## trigonal Au2SrSnO4 (P-3m1)
DFT (LDA) results
ρ_calc: 8.429 g/cc
mean bond length between the Sr site and its 6 nearest neighbours: 2.394 Å

## tetragonal Cu4VO4 (I-4)
DFT-PBEsol results
ρ_calc: 6.191 g/cc
average distance from each atom to its closest neighbor: 1.875 Å
lattice parameter along the a axis: 7.028 Å
c-axis length: 4.009 Å
mean bond length between the Cu site and its 3 nearest neighbours: 2.058 Å

## hexagonal LiCdC12 (P6/mmm)
DFT-PBE results
ρ_calc: 2.232 g/cc
average distance from each atom to its closest neighbor: 1.704 Å
lattice parameter along the a axis: 4.296 Å

## tetragonal Rb2PbSnCl6 (P4/mmm)
DFT-PBE results
ρ_calc: 3.259 g/cc
average distance from each atom to its closest neighbor: 3.040 Å
lattice parameter along the a axis: 5.651 Å
c-axis length: 11.32 Å
mean bond length between the Cl site and its 2 nearest neighbours: 2.827 Å

## tetragonal BaSnHf2O6 (P4/mmm)
DFT-PBEsol results
ρ_calc: 8.386 g/cc
average distance from each atom to its closest neighbor: 2.226 Å
lattice parameter along the a axis: 4.126 Å
c-axis length: 8.246 Å
mean bond length between the Hf site and its 6 nearest neighbours: 2.063 Å

## orthorhombic ordered WSe1.5Te0.5 (Pmm2)
PBE+D3(BJ) results
ρ_calc: 9.638 g/cc
average distance from each atom to its closest neighbor: 2.567 Å
lattice parameter along the a axis: 3.335 Å
cell length b: 13.12 Å
c-axis length: 5.768 Å

## ZrNb5C6 (C2/m)
DFT-r2SCAN results
ρ_calc: 7.545 g/cc
average distance from each atom to its closest neighbor: 2.237 Å
lattice parameter along the a axis: 10.09 Å
cell length b: 4.520 Å
c-axis length: 6.388 Å
lattice parameter β (conventional cell): 108.4 deg

## willemite-II silicon nitride
DFT-PBEsol results
ρ_calc: 3.462 g/cc
average distance from each atom to its closest neighbor: 1.748 Å
lattice parameter along the a axis: 6.457 Å
mean bond length between the Si site and its 4 nearest neighbours: 1.748 Å
experiment: Si3N4 (hexagonal): density = 3180 kg/m³

## hexagonal scandium mononitride (ScN) (P63/mmc)
DFT (LDA) results
ρ_calc: 3.801 g/cc
average distance from each atom to its closest neighbor: 2.117 Å
lattice parameter along the a axis: 3.667 Å
c-axis length: 4.423 Å
mean bond length between the Sc site and its 4 nearest neighbours: 2.141 Å
experiment: ScN (cubic, Fm-3m): density = 4.21 g/cm³ (theoretical (fully dense) density)

## hexagonal InBN2 (P-6m2)
rev-vdW-DF2 results
ρ_calc: 4.406 g/cc
average distance from each atom to its closest neighbor: 1.879 Å
lattice parameter along the a axis: 3.254 Å
mean bond length between the In site and its 3 nearest neighbours: 1.879 Å

## trigonal Sn2CGe (P3m1)
DFT-PBEsol results
ρ_calc: 6.170 g/cc
average distance from each atom to its closest neighbor: 2.338 Å
lattice parameter along the a axis: 3.906 Å
c-axis length: 13.12 Å
average first-shell bond length around the Sn site: 2.381 Å

## rhombohedral ordered Hf0.25Zr0.75S2 (R-3m)
DFT-PBEsol results
ρ_calc: 5.322 g/cc
average distance from each atom to its closest neighbor: 2.532 Å
lattice parameter along the a axis: 4.691 Å
c-axis length: 34.81 Å
mean bond length between the S site and its 4 nearest neighbours: 2.683 Å